Computed values

With r2SCAN, we obtain for a neutral oxygen monovacancy (VO) in cubic Sn₆SiO₈ (space group No. 216) (in the oxygen-rich limit, 16e position at fractional coordinates 0.9, 0.9, 0.9) (remark: Another defect let the crystal relax to a form that is 7 meV per atom lower, so the crystal is unstable at 0 K) a defect formation energy of 3.79 eV.
With RPA+ on HSE06's orbitals, we obtain for chlorine vacancy diffusion in NaCl (q=+1) a migration barrier (one hop, over the shortest distance, 3.97 Å) of 0.81 eV.
Calculations on a fluorine monovacancy (VF) in orthorhombic PtF₄ (space group No. 43) (Wyck. 16b, frac. coords. 0.12 0.09 0.78) with r2SCAN with HSE06 band edges (remark: further charges may be stable) yield a unpaired electrons (charge 0) of 1 and a unpaired electrons (charge -1) of 0.00.
With r2SCAN with HSE06 band edges, we obtain for interstitial H in BaAl2Sb2O7 (space group R32) (in the growth that favours it most) (remark: further charges may be stable) a formation energy with Fermi level in mid gap of 0.83 eV.
With r2SCAN with HSE06 band edges, we obtain for nitrogen on the oxygen site (NO) in orthorhombic Sr₂ZnPdO₅ (space group No. 36) (Wyckoff 4a, (x, y, z) = (0, 0.27, 0.03), μi fixed by the compound's decomposition products) a formation energy with Fermi level at valence band top (charge +1) of 3.87 eV, a formation energy with Fermi level at valence band top (charge 0) of 4.17 eV and a formation energy with Fermi level at valence band top (charge -1) of 5.87 eV.
Calculations on lithium on the cadmium site (LiCd) in orthorhombic CdGaON (space group No. 29) (equilibrated with the crystal's decomposition phases) with r2SCAN with HSE06 band edges yield a formation energy with Fermi level in mid gap of 2.50 eV.
With r2SCAN with HSE06 band edges, we obtain for a fluorine monovacancy (VF) in tetragonal BaAgSeF (space group No. 129) a zero phonon line (hole capture at charge 0) of 2.04 eV, a relaxation energy (hole capture at charge 0) of 0.49 eV, a mean phonon energy (hole capture at charge 0) of 20 meV, a lower bound on the Huang Rhys factor (hole capture at charge 0) of 24.4, a classical barrier to nonradiative capture (hole capture at charge 0) of 1.24 eV and an emission peak if radiative (hole capture at charge 0) of 1.56 eV.
With HSE06, we obtain for melilite-type Ba₂FeGe₂O₇(101) surface (O-terminated, with Ba, 2 O, Ge and FeO beneath, from the bulk band edges) an ionization energy of 3.96 eV.